PBEsol on HSE06 geometries predicts that an oxygen–fluorine defect pair (O_C–Fᵢ) in 4H-silicon carbide (polytype: 4H, site: C (k), charge: 0, electron spin: 1/2, symmetry: ~Cs) has a total net spin on carbon atoms of 0.27 electrons, a total net spin on fluorine atoms of 0.02 electrons, a total net spin on oxygen atoms of 0.01 electrons and a total net spin on silicon atoms of 0.70 electrons.